Calculated properties

FInO₃Se [P2₁/m, no. 11] was studied in r2SCAN, where its energy offset between the first and second valence bands equals 0.00 eV. Within r2SCAN+U, Cu₂NiO₄Sn [P2/m, no. 10] is found to have an E_form of -1.24 eV per atom. Within r2SCAN, AlFe₂Pt₅ [Pbam, no. 55] is found to have a density of states at the Fermi level of 0.44 per eV per atom. Within r2SCAN, LaMg4Sn2 [P42/mnm] is found to have a wavelength of the dip in reflectivity of 520 nm and a minimum reflectance of the dip of 54 %. Within r2SCAN, SrSO4 [I41/a] is found to have an E above hull of 37 meV per atom, an E_coh of 5.07 eV per atom and a D_calc of 3.98 g/cm^3. Experiment gives SrSO4 (celestite, Pnma) a density of 4 g/cm³ (specific gravity, rounded). Within r2SCAN, LiO₄ScSi [Pnma, no. 62] is found to have an E_form of -3.23 eV per atom. Ag₂Zn [C2/m, no. 12] was studied in r2SCAN, where its E_form equals -0.02 eV per atom. Within r2SCAN, BCaIrO₅ [P1̄, no. 2] is found to have a maximum integrated spin magnetization within an atomic sphere of 0.56 μ_B and a relative energy of the lowest-lying non-altermagnetic spin structure (lowest altermagnet taken as zero) of -9.8 meV per magnetic atom. Within r2SCAN, Ba₄CuRh₃ [Pmm2, no. 25] is found to have a worst-axis resistivity scaling figure of merit ρ_0 × λ of 172 ×10⁻¹⁶ Ω m² and a current spin polarization of -2 %. In₃Ru₂Y₂ [C2/m, no. 12] was studied in r2SCAN, where its lightness in the CIE L*a*b* color space equals 75, its CIELAB red-green coordinate a* equals 1, its b* value equals -4 and its CIELAB chroma C* equals 4. Within r2SCAN, AlLuNi [P6̄2m, no. 189] is found to have an E_form of -0.63 eV per atom. Ag₄Cl₇Cu [Cm, no. 8] was studied in r2SCAN+rVV10, where its net magnetization equals 0.12 μ_B/atom.